Cu1 K2 P1 in Cmcm, No. 63 was studied in PBEsol, with HSE06's band energies, where its percentage of n-type resistivity due to acoustic-phonon scattering, rounded to the nearest 5% equals 0.00 %, its τ_m (electrons) equals 14 fs, its electron mobility μ_e along the most favorable axis, from full electron–phonon matrix elements equals 96 cm²/(V s), its absolute value of the Seebeck coefficient S at n = 10¹⁸ cm⁻³ (n-type, same model) equals 390 uV/K, its conduction-band density-of-states mass from the HSE06 band structure equals 0.49 m_e and its product of the electron mobility and the 3/2 power of the relative DOS effective mass equals 20 cm²/(V s).
Within r2SCAN meta-GGA, Mg4 Se1 Te3 in Pmm2, No. 25 is found to have a r2SCAN high-frequency relative permittivity of 4.84.
Within r2SCAN+rVV10, B3 N1 Ti3 in Cmcm, No. 63 is found to have a highest Γ-point phonon frequency without LO–TO splitting of 885 cm⁻¹.
SrGa₂O₄ (strontium gallate) in P6₃, No. 173 was studied in r2SCAN meta-GGA, where its calculated density equals 4.74 g/cm^3, its E_compound − E_competing phases equals 15 meV per atom and its cohesive energy E_c equals 5.14 eV per atom.